Formula, Symmetry, Case, Method, Remark, Average DOS within approximately ±0.2 eV of the Fermi level [states/eV per atom]
(100)-oriented CaMg₂Zn₉ surface, No. 12, 4.2 Å slab, DFT (r2SCAN), doubtful, 0.447